Simulation summary

NaHf<sub>2</sub>N<sub>3</sub> in P-3m1, substitutional Sr on the Na site, 1-in-4 replacement by PBEsol -> ΔE<sub>sub</sub> -0.81 eV
TiCr2 in Fd-3m, Mo substituting for Cr, 1 in 16 by HSE06 -> ΔE<sub>sub</sub> -0.72 eV
Hf<sub>3</sub>Si<sub>2</sub> in P4/mbm, substitutional Mg on the Hf site (4-fold site), 1-in-24 replacement by r2SCAN+SOC (remark: doubtful: it includes the strain energy of another functional's geometry) -> ΔE<sub>sub</sub> 1.18 eV
VWSn in I4/mmm, substitutional Ti on the vanadium site, 1-in-10 replacement by r2SCAN+D3(BJ)-ATM -> ΔE<sub>sub</sub> -0.24 eV
KNbO3 in Pm, La substituting for K, 1 in 6 by LDA (remark: doubtful: it includes the strain energy of another functional's geometry) -> ΔE<sub>sub</sub> -3.72 eV
CrNbCN in R3m, substitutional Mo on the Nb site, 1-in-7 replacement by BEEF-vdW (remark: doubtful: it includes the strain energy of another functional's geometry) -> ΔE<sub>sub</sub> 1.43 eV
Ca<sub>2</sub>Pd<sub>3</sub>Zn in R-3m, substitutional Zr on the Ca site, 1-in-8 replacement by BLYP (remark: doubtful: it includes the strain energy of another functional's geometry) -> ΔE<sub>sub</sub> 1.41 eV
thortveitite-type Y<sub>2</sub>Si<sub>2</sub>O<sub>7</sub>, substitutional Hf on the Y site, 1-in-6 replacement by PET-OMat-S (machine-learned potential) -> ΔE<sub>sub</sub> 1.34 eV
In<sub>8</sub>P<sub>4</sub>As<sub>3</sub>Sb in Cm, substitutional Cd on the In site (site 7 of 8), 1-in-16 replacement by PET-OMat-S+D3(BJ) (machine-learned potential) -> ΔE<sub>sub</sub> 0.54 eV
CuNO3 in R-3c, Si substituting for N, 1 in 8 by HSE06 (remark: doubtful: it includes the strain energy of another functional's geometry) -> ΔE<sub>sub</sub> -5.98 eV
YTi<sub>2</sub>Co<sub>2</sub> in I4/mmm, substitutional Ni on the Co site, 1-in-10 replacement by LDA (remark: doubtful: it includes the strain energy of another functional's geometry) -> ΔE<sub>sub</sub> -0.01 eV
ScPdNiSi<sub>3</sub> in C2/m, substitutional In on the Pd site, 1-in-8 replacement by r2SCAN -> ΔE<sub>sub</sub> 1.64 eV